DFT results

BaWAs3 (C2/m, no. 12)
functional: r2SCAN
mean distance from the As site to its first shell of neighbours: 2.473 Å

CaMg3H4As4 (P2, no. 3)
functional: PBEsol
mean distance from the As site to its first shell of neighbours: 1.554 Å

MgVAsO2F8 (Cm, no. 8)
functional: r2SCAN+D3(BJ)
remark: doubtful: two programs disagree under rVV10
mean distance from the As site to its first shell of neighbours: 1.591 Å

As2OSe2 (C2/m)
functional: r2SCAN+D3(BJ)
mean distance from the As site to its first shell of neighbours: 2.410 Å

InB3As4 (Cm)
functional: r2SCAN
mean distance from the As site to its first shell of neighbours: 2.127 Å

Zr2As2O (C2/m, no. 12)
functional: r2SCAN
mean distance from the As site to its first shell of neighbours: 2.737 Å

In2AlAs3 (Cm, no. 8)
functional: PBEsol
mean distance from the As site to its first shell of neighbours: 2.981 Å